{"formula": "Ni5Pd2Pt2(100) surface", "sg": "C2/m, no. 12", "case": "15.6 Å thick layer", "xc": "HISS", "WF [eV]": 4.5}
{"formula": "RuCo2GeSi2", "sg": "P4mm", "case": "(110) surface, 8.1 Å film", "xc": "r²SCAN", "remark": "doubtful", "WF [eV]": 4.8}
{"formula": "ZrTi2SnSe8", "sg": "P2/m", "case": "sheet, 2 layers", "xc": "LDA", "remark": "doubtful", "WF [eV]": 5.9}
{"formula": "Pd3Rb2S4(010) surface", "sg": "Fddd, no. 70", "case": "10.7 Å thick layer", "xc": "HSE", "WF [eV]": 4.3}